Computed values

At the vdW-DF2 level, AsH3 adsorbed on bare RuAl(110) (coverage 1.00 per nm², reacted: split into AsH (on Al and Ru) and 2 × H (on Ru), 2 As-H bonds opened) (remark: the same calculation in r2SCAN+rVV10 missed its lab check; other products may be lower) shows an adsorption energy with surface reaction, referenced to the gas-phase molecule (exothermic negative) of -2.13 eV.
At the rev-vdW-DF2 level, HCl adsorbed on bare cubic TaN(100), distorted (coverage 0.65 per nm², reacted: split into Cl (on Ta) and H (on Ta), 1 Cl-H bond opened) (remark: the same calculation in r2SCAN+rVV10 missed its lab check; the thin slab distorts; the surface is metastable, as it has a lower form) shows an adsorption energy with surface reaction, referenced to the gas-phase molecule (exothermic negative) of -2.52 eV.
According to ωB97M-V//r²SCAN+rVV10, H2S adsorbed on hydroxylated monoclinic HfO2(-111), with 2.3 terminal OH, 2.3 bridging OH and 2.3 H2O per nm² (coverage 0.76 per nm², reacted: split into SH (on Hf) and H (on O), 1 S-H bond opened) (remark: not checked against measurements; other products may be lower) has an adsorption energy with surface reaction, referenced to the gas-phase molecule (exothermic negative) of -0.76 eV.
According to ωB97M-V//r²SCAN+rVV10, XeF2 adsorbed on Ge(100)-(2×1), with one H on each dimer atom (coverage 0.78 per nm², reacted: split into Xe (unbound) and 2 × F (on Ge), 2 Xe-F bonds opened) (remark: not checked against measurements; other products may be lower) has an adsorption energy with surface reaction, referenced to the gas-phase molecule (exothermic negative) of -5.71 eV.